Computed values

gas-phase dissociation tBuSH⁺ → tBu + SH⁺, parent molecule: tert-butanethiol by ωB97M-V//ωB97X-D3(BJ) (remark: not checked against measurements) -> ΔE_diss(0 K) 4.51 eV
gas-phase dissociation GeMe3(tBu)⁺ → GeMe2(tBu) + CH3⁺ by ωB97M-V//ωB97X-D3(BJ) (remark: not checked against measurements) -> ΔE_diss(0 K) 5.21 eV
gas-phase bond cleavage in CBrI⁻ yielding CI + Br⁻ by ωB97M-V//ωB97X-D3(BJ) (remark: not checked against measurements) -> ΔE_diss(0 K) 1.51 eV
gas-phase dissociation MoCpCl2⁺ → MoCpCl + Cl⁺ by ωB97M-V//ωB97X-D3(BJ) (remark: not checked against measurements) -> ΔE_diss(0 K) 9.54 eV
gas-phase dissociation AsH2(tBu)⁺ → AsH2 + tBu⁺ by ωB97M-V//ωB97X-D3(BJ) (remark: not checked against measurements) -> ΔE_diss(0 K) 0.49 eV
gas-phase dissociation Ge(OH)(dmap)⁺ → Ge(OH)⁺ + dmap, dmap: 1-dimethylamino-2-propoxo by ωB97M-V//ωB97X-D3(BJ) (remark: not checked against measurements) -> ΔE_diss(0 K) 3.60 eV
PO2⁺ + F dissociation pathway of isolated PO2F⁺ by ωB97M-V//ωB97X-D3(BJ) (remark: not checked against measurements) -> ΔE_diss(0 K) 3.23 eV
gas-phase dissociation dmap⁻ → (CH3)2NCH2CHCH3 + O⁻, parent molecule: 1-dimethylamino-2-propoxyl radical by ωB97M-V//ωB97X-D3(BJ) (remark: not checked against measurements) -> ΔE_diss(0 K) 4.40 eV
O⁺ elimination from VO2Br⁺ in vacuum to yield VOBr by ωB97M-V//ωB97X-D3(BJ) (remark: not checked against measurements; unsure, as CCSD(T) disagrees) -> ΔE_diss(0 K) 8.02 eV
the gas-phase dissociation SnH3(NEt2)⁻ → SnH3⁻ + NEt2 by ωB97M-V//ωB97X-D3(BJ) (remark: not checked against measurements; the ion is at best metastable) -> ΔE_diss(0 K) 0.42 eV
CClBrI2⁻(g) → CClI2⁻(g) + Br(g) by ωB97M-V//ωB97X-D3(BJ) (remark: not checked against measurements) -> ΔE_diss(0 K) 1.72 eV
CS⁺ + O dissociation pathway of isolated COS⁺ by ωB97M-V//ωB97X-D3(BJ) (remark: not checked against measurements) -> ΔE_diss(0 K) 7.37 eV
gas-phase dissociation InMe(OSiMe3)⁺ → InMe⁺ + OSiMe3 by ωB97M-V//ωB97X-D3(BJ) (remark: not checked against measurements) -> ΔE_diss(0 K) 3.66 eV
gas-phase dissociation InMe(iPr)⁺ → InMe⁺ + iPr by ωB97M-V//ωB97X-D3(BJ) (remark: not checked against measurements) -> ΔE_diss(0 K) 2.41 eV
gas-phase dissociation GeMe3⁺ → GeMe2⁺ + CH3 by ωB97M-V//ωB97X-D3(BJ) (remark: not checked against measurements) -> ΔE_diss(0 K) 3.61 eV
gas-phase bond cleavage in SeS2⁻ yielding SeS + S⁻ by ωB97M-V//ωB97X-D3(BJ) (remark: not checked against measurements) -> ΔE_diss(0 K) 2.85 eV